Calculated properties

compound & space group & case & method & remark & result \\
\hline
free-standing (100) slab of polar orthorhombic (Pca21) ZrO$_2$ with 6 cation layers & - & c as the polar axis, lateral cell dimensions optimized, areas of the unrelaxed slab, no adsorbates & one-shot HSE06 on r2SCAN+rVV10 orbitals and geometries & not checked against measurements; the film left that phase as it relaxed, and what it became depends on the search; the k-mesh can miss a band edge & ionisation energy (mean of both faces) 9.09 eV; electron affinity (mean of both faces) 3.42 eV; theoretical band gap (counting any surface states) 5.7 eV \\
bilayer of α-In2Se3 (fourfold side down) on α-In2Se3 (fourfold side up) sliding from AcBbA BaAcB to AcBbA CbBaC stacking & - & anion positions in capital letters, lowest atomic plane first & rev-vdW-DF2 & not checked against measurements & lattice constant (fixed at the lone layer's) 4.057 Å \\
the reaction CCHCCHCC* → CCHCC* + CHC* on Ru(10-15) & - & - & rev-vdW-DF2 & - & C-C distance in the transition state (breaking bond) 1.97 Å; magnitude of the transition state's imaginary frequency (rigid slab) 488 cm-1; net Bader charge on the adsorbate in the transition state -1.69 e; zero-point correction to the forward barrier -0.08 eV \\
Ti(NMe2)4 adsorbed on a free monolayer of MoS2 & - & intact molecule, surface coverage 0.72 nm^-2 & r2SCAN+rVV10 & - & net Bader charge on the adsorbate 0.04 e; vacuum level shift on adsorption -0.23 eV \\
ordered Sc$_{0.125}$Al$_{0.875}$N & Cm & Si$_{N}$ defect, alloy with ordered site occupancy, 2a crystallographic site with 4 adjacent aluminum atoms, 1.94 Å away on average & DFT-r2SCAN & - & Bader charge of the Si atom (defect charge +5) 1.72 e; Bader charge of the Si atom (defect charge +1) -1.67 e; Bader charge of the Si atom (defect charge 0) -2.23 e; Bader charge of the Si atom (defect charge -1) -2.77 e \\
(111) surface of germanium with every outermost atom terminated by a single hydrogen atom & - & etch step (*Ge)3GeH + HBr(g) → (*Ge)3GeBr + H2(g) (HBr replacing H), cell area 1.25 nm² & transition-state theory on HSE06-D3(BJ)//r2SCAN+rVV10 with a CCSD(T) cluster correction & r2SCAN+rVV10 missed its lab check on barriers & log10 of the rate of crossing the barrier in s⁻¹ (from the gas at 1 Torr, per free site, 25 °C) -16.6; log10 of the rate of crossing the barrier in s⁻¹ (from the gas at 1 Torr, per free site, 250 °C) -7.9; log10 of the rate of crossing the barrier in s⁻¹ (from the gas at 1 Torr, per free site, 600 °C) -3.1; log10 of the rate constant of crossing the barrier in s⁻¹ (from the adsorbed state, 25 °C) -9.3 \\
clean Mo(110) & - & reaction [C8H17S]* + MoCl5 → Cl* + [C8H17S]MoCl4* at a full inhibitor layer of 1-octanethiol (bound by OctSH → C8H17S* + ½ H2; 5.9 per nm²), less one molecule per cell,, supercell area 1.54 nm², p$_{gas}$ = 10 Pa & transition-state theory on optB88-vdW//r2SCAN+rVV10 & not checked against measurements; each molecule is taken to wait as the bound ion; from a constrained structure, not a true saddle; the rate leaves out the wait in a deeper state, so may be far too fast; the reference layer relaxed to a lower form; the top may be a constrained point on the way into the layer; with estimated vibrations & log10 of the reverse rate constant in s⁻¹ (400 °C) -11.0; log10 of the reaction probability per collision (400 °C) -3.8 \\
polar o-ZrO$_2$ with 6.25% of the cations replaced by Al and 1.56% of the O sites left vacant as compensation & - & uniform cation-plane-crossing switching path through Pbcm (oxygen crosses), (001) film, ε$_{biax}$ = -3%, one quasirandom Zr$_{30}$Al$_2$O$_{63}$ cell & DFT (LDA) & the same calculation in r2SCAN+rVV10 missed its lab check; real films switch at far lower fields & intrinsic coercive field from the path's steepest slope (forward) 14.7 MV/cm; intrinsic coercive field from the path's steepest slope (backward) 11.4 MV/cm \\
H atom loss from gaseous SbH$_2$I to form SbHI & - & - & PBE0-D3(BJ)//ωB97X-D3(BJ) & not checked against measurements & bond dissociation energy at 0 K 2.57 eV \\
β-Si3N4(0001) with 6.0 NH2 and 6.0 NH per nm² & - & etch step (*N)2Si(OH)2 + H2O(g) → (*N)Si(OH)3 + *NH (H2O breaking the Si-N back bond; once the site has reacted with 1 H2O; the site also has a dative bond to *NH2), 1.50 nm² cell & r2SCAN+rVV10 & other bonds change too & zero-point correction to the reaction energy (from the separated reactants to the product) 0.04 eV \\
amorphous In-Ga-Zn oxide (In:Ga:Zn = 2:3:1) & - & O atom (bonded to 2 In and 1 Ga; 2.75 Å from the defect) at an O vacancy holding one H (charge +1; as H on metal; the missing O was bonded to 1 In and 2 Ga; nearest metals Ga at 1.8 Å, In at 2.2 Å, Ga at 2.9 Å, Ga at 3.4 Å and Ga at 3.6 Å) & HSE06 on r2SCAN geometries & such values missed their lab check; a learned potential made the glass; includes a lasting rearrangement of the glass & quadrupole coupling C_Q of ¹⁷O 5.79 MHz \\
reaction Ti(CH3CH(CH3)O)* → Ti(CH3C(CH3)O)* + H* on Si-terminated C49-TiSi2(021) (axes a < c < b) & - & - & harmonic transition-state theory on r2SCAN+rVV10//rev-vdW-DF2 & the same calculation in rev-vdW-DF2 missed its lab check on barriers; the barrier may be too low, as DFT didn't follow the whole path & log10 of the forward rate constant in s⁻¹ (200 °C) 4.1; log10 of the forward rate constant in s⁻¹ (300 °C) 5.6; log10 of the forward rate constant in s⁻¹ (400 °C) 6.7; log10 of the backward rate constant in s⁻¹ (300 °C, per site at unit coverages) 7.3 \\
breaking of the Ge-O bond in a cluster model of GeO$_2$, Ge(OH)F$_2$-OGe(OH)$_3$, on reaction with F⁻ in the aqueous phase & - & 3 extra explicit H2O, [etchant] = 1 M, associative pathway & B3LYP-D4/C-PCM & this method missed its lab check & Gibbs energy rise at 25 °C (between the two points that set ωB97M-V's barrier) 22.0 kJ/mol \\
OH-terminated α-cristobalite SiO$_2$(101), 4.9 single SiOH/nm² & - & reaction O-WF5* + ZnEt2 → O-WEtF4* + ZnEtF (ligand swap with a co-reactant; following O-H* + WF6 → O-WF5* + HF; the grafted W is bonded to one O of the surface), 1.63 nm² supercell & rev-vdW-DF2//r2SCAN+rVV10 & not checked against measurements; a higher saddle may lie on the way & activation barrier (from the adsorbed state) 0.63 eV; transition-state energy (relative to the separated reactants) 0.07 eV; reverse barrier (from the adsorbed products) 0.85 eV; overall barrier (largest rise from any state to a later one, desorption included) 1.23 eV \\
amorphous oxide with a metal composition of In:Ga:Zn = 1:4:1 & - & Ga atom (bonded to 5 O; 3.39 Å from the defect) at interstitial H (charge -1; as H on metal; nearest metals Ga at 1.6 Å, Ga at 2.5 Å, In at 2.7 Å, Ga at 2.9 Å and Ga at 3.4 Å) & HSE06 on r2SCAN geometries & such values missed their lab check; a learned potential made the glass; usually not the lowest form at this charge & quadrupole coupling C_Q of ⁷¹Ga -8.3 MHz \\
Co segregated to the coincidence interface between Ru(0001) and Si-terminated 3C-SiC(111) & - & A = 0.76 nm² per solute, coincidence lattice of 4:3 surface meshes, azimuthal rotation 30°, SiC strained by 1.4% and 1.4% & DFT-r2SCAN & not checked against measurements; an idealized interface, with no sites tried inside the SiC & segregation energy from a substitutional site in bulk Ru (negative if bound) (most stable site) -0.36 eV \\
amorphous In-Ga-Zn oxide (In:Ga:Zn = 1:3:6) & - & Zn atom (bonded to 4 O; 2.76 Å from the defect) at interstitial H (charge -1; as H on metal; nearest metals Zn at 1.6 Å, Zn at 1.7 Å, Ga at 2.3 Å, Zn at 2.8 Å and In at 3.1 Å) & DFT-r2SCAN & not checked against measurements; a learned potential made the glass; usually not the lowest form at this charge; without the cell's charged background, about 0.2 eV higher per unit of positive charge; with the core hole its sign may differ & initial-state Zn 1s binding-energy shift (relative to its element's mean in the defect-free film) 0.00 eV; initial-state Zn 1s binding-energy shift (relative to the same atom without the defect) -0.14 eV \\
the reaction CNH2* → CNH* + H* on N-terminated ε-TaN(10-11) & - & - & r2SCAN+rVV10//rev-vdW-DF2 & not checked against measurements & reaction energy (each species adsorbed separately) -0.90 eV \\
a single Rh adatom at a B step (with a triangular microfacet), with Co in every second site of its edge, of Rh(111) & - & - & transition-state theory on PBEsol & the same calculation in r2SCAN+rVV10 missed its lab check on barriers; the added element's arrangement is assumed; the prefactor is assumed, and may be tenfold off & rate per path of descending the step by exchange (25 °C) 3.2e+09 s⁻¹; rate per path of descending the step by exchange (100 °C) 1.2e+10 s⁻¹; rate per path of descending the step by exchange (250 °C) 5.4e+10 s⁻¹ \\
a single Ru adatom on Ag(110) & - & - & transition-state theory on PBEsol with r2SCAN+rVV10's prefactor & the same calculation in r2SCAN+rVV10 missed its lab check on barriers; the adatom is metastable, as it's lower once it enters or rearranges the surface & rate per path of hopping in the easiest direction (25 °C) 26000 s⁻¹; rate per path of hopping in the easiest direction (100 °C) 1e+06 s⁻¹; rate per path of hopping in the easiest direction (250 °C) 6.9e+07 s⁻¹; rate per path of hopping in the easiest direction (400 °C) 7.1e+08 s⁻¹ \\
amorphous Ga$_2$O$_3$ & - & O atom (neighbours Ga at 1.78 Å (which has 4 O), Ga at 1.82 Å (4 O); 2.53 Å from the defect) at interstitial H (charge -1; as H on metal; nearest metals Ga at 1.6 Å, Ga at 2.2 Å, Ga at 2.5 Å, Ga at 2.6 Å and Ga at 3.2 Å) & HSE06 ΔSCF on r2SCAN geometries & not checked against measurements; a learned potential made the glass; usually not the lowest form at this charge; includes a lasting rearrangement of the glass; without the cell's charged background, about 0.2 eV higher per unit of positive charge & core-level O 1s binding-energy shift (relative to its element's mean in the defect-free film) -0.99 eV \\
tetragonal (P42/nmc) ZrO2 with Sr on 3.12% of the cation sites and compensating vacancies on 1.56% of the O sites & - & clamped to the polar phase's (111) plane at 0% biaxial strain, in its own lowest orientation, one quasi-random Zr31SrO63 cell & r2SCAN+rVV10 & not checked against measurements & shortest edge of the pseudocubic cell 5.103 Å; middle edge of the pseudocubic cell 5.107 Å; longest edge of the pseudocubic cell 5.209 Å \\
RhAl thermal ALD on Al/Rh-terminated RhAl(110) using sequential pulses of [RhCl(CO)$_2$]2, Al(CH$_3$)$_2$Cl and H$_2$ & - & doses: 10 Pa for 2 s then 100 Pa for 10 s then 100 Pa for 10 s, with 5 s purges & a mean-field microkinetic model on r2SCAN+rVV10//rev-vdW-DF2 (worse than guessing on published processes) & this model missed its lab check; growth from the precursor alone may be false; the model has no sink for the precursor's carbon, so any that stays limits growth; self-limited growth & net Al growth per cycle (300 °C) 28 atoms/nm²; net Rh growth per cycle (300 °C) 28 atoms/nm² \\
interstitial K in amorphous TiO$_2$ & - & E$_F$ − E$_{VBM}$ = E$_g$/2 & r2SCAN+rVV10 on r2SCAN geometries & not checked against measurements; a learned potential made the glass & most stable charge state 1 e \\